First-principles data

an O vacancy near the interface of amorphous HfO2 on amorphous InGa3Zn2O8, 2.0 Å into the amorphous HfO2 from interface 1, at a site bonded to 3 Hf + 1 Zn
functional: HISS
remark: one site in one model; shallow levels aren't counted; includes a wider rearrangement of the stack; a lower structure may be missing
only stable charge state within the gap of amorphous InGa<sub>3</sub>Zn<sub>2</sub>O<sub>8</sub>: 2 e

Ge_Ga with added H near the a-Al<sub>2</sub>O<sub>3</sub>/a-InGa<sub>3</sub>Zn<sub>2</sub>O<sub>8</sub> interface, 2.1 Å deep in a-InGa<sub>3</sub>Zn<sub>2</sub>O<sub>8</sub>, measured from interface 1
functional: HSE06
remark: one site in one model; shallow levels aren't counted; includes a wider rearrangement of the stack
only stable charge state within the gap of amorphous InGa<sub>3</sub>Zn<sub>2</sub>O<sub>8</sub>: 2 e